Computed values

Crystal; Space group; Theory; ΔH_f [eV per atom]
NbVO4; I41md; r2SCAN; -2.83
YSc₂P₂S; Immm, orthorhombic; PBEsol; -1.79
Ti₃S₄; P6₃/m, hexagonal; PBEsol; -1.59
TiW₅Re₄; R3̄m, rhombohedral; r2SCAN; -0.14